Calculated properties

[r2SCAN meta-GGA] InGaZnO4 in the amorphous phase, O atom (bonded to 2 In and 1 Zn; 3.92 Å from the defect) at interstitial H (charge +1; as a hydroxyl; nearest metals In at 2.5 Å, In at 2.7 Å, Ga at 2.7 Å, Ga at 2.9 Å and In at 3.1 Å) (remark: such values missed their lab check; a learned potential made the glass): ¹⁷O NMR quadrupolar coupling parameter C_Q = 5.62 MHz, η (EFG) = 0.45